Calculated properties

Within DFT-HSE06, Pt on Ti's site in rutile TiO2 (space group P42/mnm) (charge +1, spin 1/2, about C1 symmetry, nucleus: Pt with 6 O at 1.90 to 1.99 Å, part of the defect, 1.9 Å from the atom with the most spin) (remark: transition-metal guests' couplings missed their lab check; the orbital term is left out, and may be large) is found to have a ¹⁹⁵Pt dipolar hyperfine constant A_dip (A∥ = A_iso + 2A_dip) of -143 MHz.
Within DD-PBE0 on HSE06 geometries, a substitutional Pt impurity at the Al site (Pt_Al) in wurtzite aluminium nitride (space group P6_3mc) (charge +2, spin 1/2, about Cs symmetry, nucleus: Pt with 4 N at 1.97 to 2.03 Å, part of the defect and with the most spin) (remark: transition-metal guests' couplings missed their lab check; the orbital term is left out, and may be large) is found to have a ¹⁹⁵Pt dipolar hyperfine constant A_dip (A∥ = A_iso + 2A_dip) of 287 MHz.
Interstitial Pt (Pt_i) in wurtzite gallium mononitride (space group P6_3mc) (charge +3, spin 1/2, about C1 symmetry, nucleus: Pt with 6 N at 2.05 to 2.40 Å and 4 Ga at 2.40 to 2.71 Å, part of the defect and with the most spin) was studied in PBEsol on HSE06 geometries (remark: transition-metal guests' couplings missed their lab check; this charge is never the stable one; the orbital term is left out, and may be large), where its ¹⁹⁵Pt dipolar hyperfine constant A_dip (A∥ = A_iso + 2A_dip) equals 169 MHz.